DFT results

(10-10) Sc₃Ru₃BP₂ surface [P-62m], film 11.3 angstroms in thickness | DFT-r2SCAN | electron work function 3.65 eV
WSi, (101) film, about 11 Å thick | DFT-HSE06 | electron work function 4.80 eV
Ta5Mo2 [R-3m], (0001) surface, 6.5 Å film | HISS | electron work function 3.59 eV
(010) Mn₃Fe₂Co surface [Cmm2], film 7.9 angstroms in thickness | DFT-r2SCAN | electron work function 4.17 eV
(100) HfCrN surface [P4/nmm], film 6.2 angstroms in thickness | DFT-PBEsol | electron work function 3.83 eV
(110) Pt₄NiAg surface [P4/mmm], film 5.8 angstroms in thickness | DFT (LDA) | electron work function 5.48 eV
V4Ni2P3 [Amm2], (010) surface, 5.2 Å film | DFT-PBEsol | electron work function 4.25 eV
Zr₃C₂N, (10-10) slab, t_film ≈ 8 Å, surface ∥ parent {211}_cubic, outermost C → Si | DFT (LDA) | electron work function 4.47 eV